DFT results

formula & symmetry & case & functional & remark & energy relative to the Amm2 ordering [meV/atom] \\
\hline
CdHg₃S₂TeSe & No. 44 & Imm2 configuration, 50% heteroatomic pairs & GGA-PBEsol & - & -6.028 \\
TaV₃Ir₂Co₄ & No. 26 & - & SevenNet-0 (machine-learned potential) & doubtful: the cells may differ in a second way, such as a distortion that only some of them made, so their differences needn't come from the stated change & -28.61 \\
NaLi₂Ba₃SbBi₂ & No. 46 & - & r²SCAN & doubtful: it includes the strain energy of another functional's geometry & 2.608 \\
Sr₂PdLiAs₂ & No. 59 & - & r²SCAN & doubtful: it includes the strain energy of another functional's geometry & 16.88 \\
Nb₃VAu₂ & No. 2 & - & HISS & doubtful: it includes the strain energy of another functional's geometry & 5.097 \\